We ran DFT-PBEsol on a neutral Zr vacancy defect (VZr) (next to 3 Mg, 12 Ni and 1 Zr) in Ni8Zr3Mg (Cm) (36-atom supercell) (remark: doubtful: it relaxed to a cell whose proportions differ from the given one's by over 8%) and found that its density of states within about 0.4 eV of the Fermi energy is 0.815 states/eV per atom.

When Ga2La5 (C2/c) is calculated with DFT-HSE06, the density of states within about 0.4 eV of the Fermi energy is 0.875 states/eV per atom.

When Cu3YMg3 (P6_3/m) is calculated with DFT-r2SCAN, the density of states within about 0.4 eV of the Fermi energy is 0.435 states/eV per atom.

We ran DFT-PBEsol on Al2NiCo2IrTi2 (P-4m2) (remark: doubtful: the average over energy may be far from the value at the Fermi level itself, and can even change the other way) and found that its density of states within about 0.4 eV of the Fermi energy is 0.635 states/eV per atom.

When Sn on the Mg site (SnMg) (13-fold site) in Ga2PtMg6 (P31m) (1 in every 36 substituted) is calculated with HSE12, the density of states within about 0.4 eV of the Fermi energy is 0.292 states/eV per atom.

When In3MgCo (Pm-3m) is calculated with WC, the density of states within about 0.4 eV of the Fermi energy is 0.511 states/eV per atom.

We ran HISS on Pt on the Fe site (PtFe) in FeNb2B2 (P4/mbm) (1 in every 6 substituted) and found that its density of states within about 0.4 eV of the Fermi energy is 0.258 states/eV per atom, its spin polarisation of the electronic states near the Fermi level is 5.88 %, its cell spin magnetic moment is 11.03 μ_B and its largest on-site spin moment is 2.878 μ_B.

We ran GFN1-xTB (tight binding) on Zr2WMoS8 (Pm) (remark: doubtful: it relaxed to a cell whose proportions differ from the given one's by over 8%) and found that its density of states within about 0.4 eV of the Fermi energy is 0.559 states/eV per atom.